Computed values

[PBEsol+D3] MgZnCl4 (C2/m), free-standing 2D crystal, 2L: calculated smallest direct gap = 4.574 eV
[HSE06] Mg2STe (Cm), (010) surface, 10.8 Å film: calculated smallest direct gap = 3.117 eV
[LDA] W2Ag(11-20) slab (P-3m1), 9.3 Å thick: work function = 4.95 eV
[PBEsol] costibite (cobalt sulfoantimonide), (100) surface plane, 8.9 Å thick: mean distance to the nearest neighbour = 2.233 Å, distance between the film's outermost nuclei = 7.218 Å, shortest distance between two atoms = 2.077 Å
[r2SCAN] ThPt2Si2 (Immm), neutral Si on the Pt site (Si_Pt), -1.2% biaxial strain in the (100) plane, 25-atom supercell: density of states within about 0.4 eV of the Fermi level = 0.385 states/eV per atom
[r2SCAN] SrInSn (P63/mmc), Hg on the In site (Hg_In), doped with 8.33% mercury (remark: doubtful: differences from other cells or methods may come from unequal k-meshes, smearings or other settings): lattice constant a = 4.810 Å, lattice constant c = 18.88 Å, mean distance from the doped site to its 7 nearest neighbours = 3.138 Å, change in volume per atom = -0.463 %
[r2SCAN] Ge3Si3N8 (R3), Ga on the Ge site (Ga_Ge), substituted fraction x = 1/6: net spin moment of the cell = 0.999 μB, largest spin moment on one atom = 0.126 μB
[PBEsol] Ta2NbC3 (C2/m), (100) surface, 13.3 Å film: work function = 3.66 eV
[TPSS] rock salt lead monoselenide: highest zone-centre vibration of the computed cell = 87.00 cm⁻¹
[PET-OMat-S (machine-learned potential)] NaCl-type gadolinium(III) nitride: highest zone-centre vibration of the computed cell = 338.7 cm⁻¹
[rev-vdW-DF2] Zr2TiSe6 (C2/m): density of states within about 0.2 eV of the Fermi level = 0.175 states/eV per atom
[RPBE] rubidium hexafluorostannate(IV) (P-3m1), (10-10) surface plane, 10.7 Å thick (remark: doubtful: it includes the strain energy of another functional's geometry): surface energy = 0.13 J/m2
[PBEsol] Ba3Hf2TiO9 (P-3m1): lattice constant a = 5.791 Å, lattice constant c = 7.097 Å
[PBE] V12SnGeSi2 (Fm-3): density = 6.518 g/cm³, mean distance to the nearest neighbour = 2.392 Å, lattice constant a = 9.565 Å, mean distance from Ge to its 12 nearest neighbours = 2.636 Å, mean distance from Sn to its 12 nearest neighbours = 2.755 Å
[rSCAN] GaB2N3(100) slab (Imm2), 8.2 Å thick: electron affinity = 3.54 eV
[PBE] Ru9Hg3BC2 (P-3m1): density of states within about 0.4 eV of the Fermi level = 1.080 states/eV per atom, spin polarisation near the Fermi level = -17.21 %, largest spin moment on one atom = 0.479 μB, energy of mixing from Ru3HgC and Ru3HgB in the Pm-3m structure = 0.614 meV/atom
[PBE+rVV10L] TiMoSi2, (100)-oriented film, thickness: approx. 8 Å, indexing: ordered cell, substitution: Hf for outermost Ti: work function = 4.10 eV
[LDA] Ti2CO (R-3m): elastic constant C33 = 447.6 GPa, elastic constant C44 = 172.1 GPa
[r2SCAN] Sc3InAlN5 (Imm2): electron effective mass = 0.37 m_e
[PBEsol] Be2YTaSi2 (P-3m1): density of states within about 0.4 eV of the Fermi level = 0.214 states/eV per atom
[MACE-MPA-0 (machine-learned potential)] wurtzite CdTe (P63mc), neutral Cd-on-Te antisite, 36-atom cell, Cd-rich: formation energy = 1.37 eV
[RPBE] SrGaAlTe4 (I222), La on the Sr site (La_Sr), substituted fraction x = 1/4 (remark: doubtful: it includes the strain energy of another functional's geometry): substitution energy = 0.88 eV
[PBE] FePtSi2 (P21), (001) surface, 14.1 Å film (remark: doubtful): work function = 4.88 eV
[r2SCAN] GaAlSb2(11-20) slab (R3m), 13.2 Å thick: calculated smallest direct gap = 1.042 eV